- gas-phase reaction Pt(CH3)3Cp → Pt(CH3)2 + cyclo[CH(CH3)CHCHCHCH]: PBE0-D3(BJ) imaginary frequency of the transition state (magnitude) 515 cm^-1, shortest Pt-C distance in the transition state (breaking bond) 2.349 Å, longest Pt-C distance in the transition state (breaking bond) 2.432 Å, C–C separation in the transition state for the incipient bond 2.07 angstrom
- gaseous InMe(OEt), name: ethoxo(methyl)indium: CCSD(T)//ωB97X-D3(BJ) (remark: not checked against measurements) vertical IP 7.36 eV, adiabatic ionization potential 6.42 eV, electron affinity (vertical) 1.41 eV, AEA 1.83 eV, vertical detachment energy of the anion 2.14 eV
- aqueous cleavage of the Hf-O bond of Hf(OH)3-OAl(OH)2(H2O) (a cluster model of doped or mixed HfO2) by HF2⁻, 3 additional explicit waters, etchant concentration 1 mol/L, via initial coordination of the entering group to the metal: ωB97M-V/C-PCM//B3LYP-D4 (remark: this method missed its lab check; the metal has fewer neighbors than in many solids, so may react far more easily than its film; the metal may hold too few waters; ωB97M-V's barriers on metals are below measured ones; forms with a further bridge, which can be much lower, were left out) Gibbs free energy barrier at 25 °C (largest rise from the reactants or any preceding minimum) 72.4 kJ/mol, log10(k_Eyring/s⁻¹) per bond at 25 °C with 1 mol/L etchant 0.1
- diamond cubic Si (space group Fd-3m), As on Si's site next to Se on Si's site, charge +1, atom: Se with 3 Si at 2.39 Å, part of the defect: r²SCAN ΔSCF (remark: such values missed their lab check, which had only other elements; one k-point can split like atoms by about 0.3 eV) initial-state contribution to the Se 3d core-level shift relative to substitutional Se on the Si site in charge state 0 -0.19 eV